| crystal | space group | case | method | remark | result |
|---|---|---|---|---|---|
| V3FeGaSe8 | R3m | neutral vacant Se site (next to 1 Fe and 2 V), 26-atom cell | r2SCAN | doubtful: the cells may differ in a second way, such as a distortion that only some of them made, so their differences needn't come from the stated change | DOS near EF (about ±0.4 eV) 0.300 states/eV per atom; degree of spin polarisation around EF 19.94 %; total magnetization of the cell 14.19 Bohr magnetons; largest single-site spin moment (m_max) 2.828 Bohr magnetons |
| Ni2AuGa | P4/mmm | - | r2SCAN | - | lattice parameter a 3.804 Å; unit-cell parameter c 3.572 Å |
| Co2AlGe | P4/mmm | Si dopant on a Ge site, 1 in 8 | LDA | - | DOS near EF (about ±0.4 eV) 0.538 states/eV per atom |
| Hf2ZrSn2S10 | Cm | - | SevenNet-0+D3(BJ) (machine-learned potential) | - | lowest optical-branch frequency at the BZ center (negative for an imaginary mode) 34.28 1/cm |
| Ti3RhZn2 | P4mm | Hg substituting for Zn (next to 1 Rh, 9 Ti and 4 Zn), 1 in 8 | r2SCAN | - | DOS near EF (about ±0.4 eV) 0.695 states/eV per atom |
| Hf3Cu | P4/mmm | - | r2SCAN | - | V/N 19.4 Å³/atom |
| Gd3InO6 | R-3 | - | DD-r2SCANH | - | calculated largest eigenvalue gap in the neighborhood of the Fermi level 5.689 eV; calculated HOMO-LUMO gap 5.689 eV; largest single-site spin moment (m_max) 6.942 Bohr magnetons |
| MgSc2O(11-20) surface | R3m | 9.6 Å film | HSE06 | doubtful: it includes the strain energy of another functional's geometry | surface energy per unit area 1.09 J m⁻² |
| NbSiSe | P4/nmm | neutral Se vacancy, 48-atom cell | HSEsol | - | DOS near EF (about ±0.4 eV) 0.339 states/eV per atom |
| Fr2WOCl5 | I4mm | (100) surface, 7.1 Å film | HISS | - | calculated energy band gap 0.00 eV |
| Nb4MoGe3 | I4/mcm | - | SevenNet-0 (machine-learned potential) | - | heat of formation -0.49 eV/atom |
| SrLaSi3 | Cmcm | neutral vacant Si site (site 2 of 3), 30-atom cell, from the pure elements | PBEsol | - | defect formation energy 0.27 eV |